{"compound": "nitrogen vacancy near the Si3N4/GaN(1-100) interface", "system": "1.6-Å depth into GaN relative to interface 2, bonded to 4 Ga atoms", "method": "HISS", "remark": "one site in one model; shallow levels aren't counted", "energetically favoured charge state with E_F at the top of the GaN valence band [e]": 3, "stable charge state for the Fermi level at the GaN conduction band minimum [e]": -1}
{"compound": "nitrogen dangling bond with three Ga neighbours plus an added F atom, near the interface of an Al2O3 on GaN(0001) stack", "system": "1.2 Å deep in GaN, interface 2, N-face (000-1) GaN/Al2O3", "method": "HISS", "remark": "one site in one model; shallow levels aren't counted; a lower structure may be missing; the passivant doesn't stay bonded at the defect; the defect moves or rebonds away from this site; its depth differs with its charge", "energetically favoured charge state with E_F at the top of the GaN valence band [e]": 0.00, "stable charge state for the Fermi level at the GaN conduction band minimum [e]": -2}